Calculated properties

| crystal | system | method | remark | luminescence band width at 0 K for capture of a hole by the defect with charge -1 [eV] |
|---|---|---|---|---|
| monoclinic hafnium oxide | Zr_{Hf}–H_{i} pair, net spin 1 μB at charge 0 and 0 μB at charge -1, in a metastable form at charge -1 | DD-r2SCAN | one charge is never the lowest (negative U); a lower electronic state was found; the host also self-traps holes; such values missed their lab check | 0.49 |